Calculated properties

Calculations on interstitial O adjacent to a missing Ca atom (O_i–v_Ca) in orthorhombic calcium monosilicide (CaSi) [Cmcm, orthorhombic] (in a hole beside the vacant site) with PBEsol (remark: not checked against measurements) yield a formation energy relative to that of another arrangement of the same pair of -0.45 eV, a ΔEf relative to the most stable O site (Ca-rich limit set by E_f = 0 for a native defect) of 3.21 eV, a ΔEf relative to the most stable O site (Si-rich limit set by E_f = 0 for a native defect) of 0.39 eV and a formation energy relative to the most stable O site, at the midpoint of the chemical potential range of 1.66 eV.